Compound, System, Method, Result
the reactant complex of the gas-phase protolysis Co(tmeda)Cl2 + H2O2 → Co(tmeda)(OOH)Cl + HCl, quartet; tmeda: tetramethylethylenediamine, ωB97X-D3(BJ), entropy at 298 K and 1 bar relative to the separated reactants -168.1 J/(mol K); total Hirshfeld charge on the first reactant's atoms 0.00 e; net spin population on the first reactant's atoms 2.97
reactant complex of the gas-phase protolysis Pt(CH3)2(cod) + H2O2 → Pt(CH3)(OOH)(cod) + CH4, "singlet; cod: 1,5-cyclooctadiene", ωB97X-D3(BJ), entropy at 298 K and 1 bar relative to the separated reactants -135.7 J/(mol K); total Hirshfeld charge on the first reactant's atoms 0.05 e
product complex for the gas-phase ligand-exchange reaction SiH2(OCH3)2 + AlH3 → SiH3OCH3 + AlH2(CH3O), 2S+1 = 1, ωB97X-D3(BJ), entropy at 298 K and 1 bar relative to the separated reactants -157.9 J/(mol K); O-Al distance (additional bond between the two reactants) 1.86 Å; O-Al Mayer bond order (additional bond between the two reactants) 0.58; total Hirshfeld charge on the first reactant's atoms 0.03 e
intermediate of the gas-phase ligand exchange Ru(Me-amd)2(CO)2 + AlCl3 → Ru(Me-amd)Cl(CO)2 + Al(Me-amd)Cl2, "singlet, with both the old and the new bonds; Me-amd: N,N'-dimethylacetamidinate", ωB97X-D3(BJ), entropy at 298 K and 1 bar relative to the separated reactants -211.0 J/(mol K); total Hirshfeld charge on the first reactant's atoms 0.25 e
reactant complex for gas-phase abstraction from TiI4 by GeH3 to give TiI3 and GeH3I, in the doublet electronic state, ωB97X-D3(BJ), entropy at 298 K and 1 bar relative to the separated reactants -106.6 J/(mol K); total Hirshfeld charge on the first reactant's atoms 0.04 e; net spin population on the first reactant's atoms 0.04
gas-phase adduct of Rh(CH2CHCH2)(CO)2 with PH3 preceding protonolysis to Rh(PH2)(CO)2 and CH3CHCH2, 2S+1 = 1, ωB97X-D3(BJ), entropy at 298 K and 1 bar relative to the separated reactants -150.3 J/(mol K); total Hirshfeld charge on the first reactant's atoms -0.09 e
intermediate of the gas-phase oxidative addition Rh(EtCp) + H2S → RhH(EtCp)(SH), "S = 1, with both the original and the newly formed bonds", ωB97X-D3(BJ), entropy at 298 K and 1 bar relative to the separated reactants -147.2 J/(mol K); total Hirshfeld charge on the first reactant's atoms -0.03 e; net spin population on the first reactant's atoms 1.87
the reactant complex of the gas-phase abstraction Al(C2H5)3 + F → Al(CH3CH)(C2H5)2 + HF, doublet, ωB97X-D3(BJ), entropy at 298 K and 1 bar relative to the separated reactants -114.7 J/(mol K); Al-F distance (additional bond between the two reactants) 1.68 Å; Al-F Mayer bond order (additional bond between the two reactants) 1.03; total Hirshfeld charge on the first reactant's atoms 0.33 e; net spin population on the first reactant's atoms 0.98
reactant-side complex of the gas-phase abstraction Hf(N(CH3)2)4 + CH3 = Hf(CH3NCH2)(N(CH3)2)3 + CH4, in the doublet electronic state, ωB97X-D3(BJ), entropy at 298 K and 1 bar relative to the separated reactants -105.4 J/(mol K); total Hirshfeld charge on the first reactant's atoms -0.02 e; net spin population on the first reactant's atoms 0.05
entrance-channel complex of the gas-phase TiHI3 + BH3 → TiH2I2 + BH2I exchange reaction, 2S+1 = 1, ωB97X-D3(BJ), entropy at 298 K and 1 bar relative to the separated reactants -160.2 J/(mol K); Ti-B distance (additional bond between the two reactants) 2.10 Å; Ti-B Mayer bond order (additional bond between the two reactants) 0.74; Ti-H distance (additional bond between the two reactants) 1.92 Å; Ti-H Mayer bond order (additional bond between the two reactants) 0.30; H-B distance (additional bond between the two reactants) 1.26 Å
reactant complex of the gas-phase protolysis Hf(N(CH3)2)3Cp + CH3OH → Hf(N(CH3)2)2(CH3O)Cp + HN(CH3)2, 2S+1 = 1, ωB97X-D3(BJ), entropy at 298 K and 1 bar relative to the separated reactants -160.0 J/(mol K); total Hirshfeld charge on the first reactant's atoms 0.07 e
reactant complex of the gas-phase protolysis Mo((CH3)3CN)2(N(CH3)2)2 + CH3OH → Mo((CH3)3CN)2(N(CH3)2)(CH3O) + HN(CH3)2, 2S+1 = 1, ωB97X-D3(BJ), entropy at 298 K and 1 bar relative to the separated reactants -162.9 J/(mol K); total Hirshfeld charge on the first reactant's atoms 0.05 e
AlH(CH3)2·CH3CH(CH3)OH adduct preceding gas-phase protolysis to Al(CH3CH(CH3)O)(CH3)2 and H2, 2S+1 = 1, ωB97X-D3(BJ), entropy at 298 K and 1 bar relative to the separated reactants -174.6 J/(mol K); total Hirshfeld charge on the first reactant's atoms -0.31 e
product complex for the gas-phase ligand-exchange reaction MoCl4 + Al(C2H5)3 → Mo(C2H5)Cl3 + Al(C2H5)2Cl, multiplicity = 3, ωB97X-D3(BJ), entropy at 298 K and 1 bar relative to the separated reactants -194.5 J/(mol K); Mo-C distance (additional bond between the two reactants) 2.50 Å; Mo-C Mayer bond order (additional bond between the two reactants) 0.22; Mo-H distance (additional bond between the two reactants) 2.13 Å; Mo-H Mayer bond order (additional bond between the two reactants) 0.17; Cl-Al distance (additional bond between the two reactants) 2.32 Å
entrance-channel complex of the gas-phase Ni(C2H5)Cl + Zn(C2H5)2 → Ni(C2H5)2 + Zn(C2H5)Cl exchange reaction, 2S+1 = 1, ωB97X-D3(BJ), entropy at 298 K and 1 bar relative to the separated reactants -179.1 J/(mol K); Ni-C distance (additional bond between the two reactants) 2.34 Å; Ni-C Mayer bond order (additional bond between the two reactants) 0.24; Ni-H distance (shorter additional bond between the two reactants) 1.94 Å; Ni-H Mayer bond order (shorter additional bond between the two reactants) 0.13; Ni-H distance (longer additional bond between the two reactants) 1.95 Å
reactant complex of the gas-phase oxidative addition Ir(EtCp)(CO) + SiH2Cl2 → Ir(SiH2Cl)(EtCp)Cl(CO), multiplicity = 3, ωB97X-D3(BJ), entropy at 298 K and 1 bar relative to the separated reactants -181.9 J/(mol K); Ir-Cl distance (additional bond between the two reactants) 2.89 Å; Ir-Cl Mayer bond order (additional bond between the two reactants) 0.24; total Hirshfeld charge on the first reactant's atoms 0.30 e; net spin population on the first reactant's atoms 1.43